[r²SCAN] PtPdAgZn in Pmmm: density = 13.02 g/cm³, mean distance to the nearest neighbour = 2.726 Å, lattice constant a = 3.741 Å, lattice constant b = 3.967 Å, lattice constant c = 4.081 Å, mean distance from the Zn site to its 12 nearest neighbours = 2.780 Å
[GGA-PBEsol] Pd2CuZn in P4mm: density = 10.62 g/cm³, mean distance to the nearest neighbour = 2.529 Å, lattice constant a = 2.888 Å, lattice constant c = 6.406 Å, mean distance from the Pd site to its 12 nearest neighbours = 2.741 Å
[r²SCAN] Cs₂ZnCl₄F in P4/mmm: density = 3.264 g/cm³, mean distance to the nearest neighbour = 2.592 Å, lattice constant a = 7.649 Å, lattice constant c = 4.278 Å, mean distance from F to its nearest neighbour = 2.139 Å, mean distance from Cl to its nearest neighbour = 2.384 Å
[r²SCAN] LiSrAs in P-6m2: density = 3.884 g/cm³, mean distance to the nearest neighbour = 2.803 Å, lattice constant a = 4.393 Å, lattice constant c = 4.335 Å, mean distance from the As site to its 3 nearest neighbours = 2.536 Å
[r²SCAN] KCd₂AlS₄ in I-42m: density = 3.555 g/cm³, mean distance to the nearest neighbour = 2.429 Å, lattice constant a = 6.592 Å, lattice constant c = 9.012 Å, mean distance from the K site to its 4 nearest neighbours = 3.043 Å
[r²SCAN] Mn₆SSe₂Te₃ in Pm (remark: not the ground state): density = 4.412 g/cm³, mean distance to the nearest neighbour = 2.572 Å, lattice constant a = 7.464 Å, lattice constant b = 4.316 Å, lattice constant c = 10.54 Å, β of the conventional cell = 90.50 °
[r²SCAN] In₂GaAlAs₄ in I-42m: density = 5.094 g/cm³, mean distance to the nearest neighbour = 2.515 Å, lattice constant a = 5.875 Å, lattice constant c = 11.83 Å, mean distance from the As site to its 4 nearest neighbours = 2.551 Å
[r²SCAN] RbNiH in Cmcm: density = 3.706 g/cm³, mean distance to the nearest neighbour = 2.058 Å, lattice constant a = 5.859 Å, lattice constant b = 9.591 Å, lattice constant c = 4.630 Å, mean distance from the Rb site to its 6 nearest neighbours = 3.140 Å
[r²SCAN] LaCu4In in F-43m, -1% biaxial strain in the (001) plane: density = 8.527 g/cm³, mean distance to the nearest neighbour = 2.695 Å, shortest distance from La to its first shell of neighbours = 3.038 Å, longest distance from La to its first shell of neighbours = 3.179 Å, strain normal to the (001) plane = 1.154 %
[r²SCAN] La₃SnO in Pm-3m, +1.6% (001) biaxial strain: density = 6.921 g/cm³, mean distance to the nearest neighbour = 2.747 Å, shortest distance from La to its first shell of neighbours = 2.502 Å, longest distance from La to its first shell of neighbours = 2.571 Å, strain normal to the (001) plane = -1.115 %
[r²SCAN] LiGeP in R3m: density = 2.651 g/cm³, mean distance to the nearest neighbour = 2.382 Å, lattice constant a = 3.625 Å, lattice constant c = 18.25 Å, mean distance from the Li site to its 2 nearest neighbours = 2.482 Å
[r²SCAN] ZrRh₂Li in P4/mmm: density = 8.441 g/cm³, mean distance to the nearest neighbour = 2.703 Å, lattice constant a = 4.165 Å, lattice constant c = 3.446 Å, mean distance from the Li site to its 12 nearest neighbours = 2.784 Å
[r²SCAN] LuMoN₃ in Ama2: density = 7.420 g/cm³, mean distance to the nearest neighbour = 1.927 Å, lattice constant a = 3.672 Å, lattice constant b = 14.45 Å, lattice constant c = 5.279 Å, mean distance from the Lu site to its 6 nearest neighbours = 2.346 Å
[r²SCAN] SrGaAlTe₄ in P4/nbm: density = 4.888 g/cm³, mean distance to the nearest neighbour = 2.760 Å, lattice constant a = 8.368 Å, lattice constant c = 6.741 Å, mean distance from the Te site to its 2 nearest neighbours = 2.640 Å
[r2SCAN+D3(BJ)] BaSn₂N₂ in R-3m: density = 6.867 g/cm³, mean distance to the nearest neighbour = 2.448 Å, lattice constant a = 3.582 Å, lattice constant c = 26.29 Å, mean distance from the Ba site to its 6 nearest neighbours = 2.782 Å
[r²SCAN] CsCuCdS₂ in Cmme: density = 4.535 g/cm³, mean distance to the nearest neighbour = 2.514 Å, lattice constant a = 6.570 Å, lattice constant b = 14.32 Å, lattice constant c = 5.806 Å, mean distance from the S site to its first shell of neighbours = 2.142 Å
[HSE] Cs₂SrMnI₅Br in I4mm: density = 4.177 g/cm³, mean distance to the nearest neighbour = 3.135 Å, lattice constant a = 8.712 Å, lattice constant c = 11.76 Å, mean distance from Br to its 2 nearest neighbours = 2.831 Å, mean distance from I to its 2 nearest neighbours = 3.076 Å
[r²SCAN] Sc₉Ni₂Pd in Immm: density = 4.262 g/cm³, mean distance to the nearest neighbour = 2.705 Å, lattice constant a = 4.851 Å, lattice constant b = 9.977 Å, lattice constant c = 10.12 Å, mean distance from Ni to its 8 nearest neighbours = 2.781 Å
[r²SCAN] BaSeCl in Immm: density = 4.080 g/cm³, mean distance to the nearest neighbour = 2.892 Å, lattice constant a = 4.627 Å, lattice constant b = 5.828 Å, lattice constant c = 15.20 Å, mean distance from the Cl site to its 4 nearest neighbours = 3.150 Å
[r²SCAN] Zr₄W in I4/m: density = 8.425 g/cm³, mean distance to the nearest neighbour = 2.856 Å, lattice constant a = 7.928 Å, lattice constant c = 3.442 Å, mean distance from the Zr site to its 14 nearest neighbours = 3.267 Å
[r²SCAN] AuCu in Pm-3m: density = 14.92 g/cm³, mean distance to the nearest neighbour = 2.661 Å, lattice constant a = 3.072 Å, mean distance from the Au site to its 8 nearest neighbours = 2.661 Å [lab value: AuCu (tetra-auricupride, P4/mmm): density = 15.03 g/cm³]
[r²SCAN] CsNaMg₂SbAs in Imm2: density = 3.456 g/cm³, mean distance to the nearest neighbour = 2.997 Å, lattice constant a = 6.507 Å, lattice constant b = 6.563 Å, lattice constant c = 18.05 Å, mean distance from Sb to its 4 nearest neighbours = 2.917 Å
[r²SCAN] Hg₃S₂Te in P6₃mc: density = 7.561 g/cm³, mean distance to the nearest neighbour = 2.604 Å, lattice constant a = 4.339 Å, lattice constant c = 21.37 Å, mean distance from the Hg site to its 4 nearest neighbours = 2.667 Å
[r²SCAN] NiSn2 in Pnnm: density = 7.837 g/cm³, mean distance to the nearest neighbour = 2.541 Å, lattice constant a = 5.726 Å, lattice constant b = 6.320 Å, lattice constant c = 3.468 Å, mean distance from the Ni site to its 6 nearest neighbours = 2.544 Å